We ran r2SCAN+rVV10 on the reaction Ru(tmm)(CO)3 → Ru(tmm)(CO)2* + CO (Ru(tmm)(CO)3 = tricarbonyl(trimethylenemethane)ruthenium) at a full inhibitor layer of (dimethylamino)trimethylsilane (bound by SiMe3(NMe2) + H* → SiC3H9* + C2H7N; 2.8 per nm²), less one molecule per cell, on a-SiO2 with an OH site density of 4.1 sites/nm² (1.45 nm² cell) (remark: one patch of a glass that a learned potential made; the slab has a lower form) and found that its reacting Ru-O distance at the transition state is 2.84 Å and its reacting Ru-C distance at the transition state is 2.79 Å.